First-principles data

gaseous [Mo(OMe)5]2 was studied in ωB97M-V//PBE0-D3(BJ) (remark: spin-contaminated; a ground state's spin is unsure), where its energy of the triplet relative to the singlet equals 0.0 kJ/mol.